Computed values

| Compound | Functional | Remark | Energy difference between substitutional Pd and the most stable state of Pd there [eV] | Energy of the Pd_Ir–v_Ir pair above the most favourable Pd configuration there [eV] |
|---|---|---|---|---|
| volume diffusion of Pd in fcc Ir | RPBE | the same calculation in r2SCAN missed its lab check | 0.00 | 1.47 |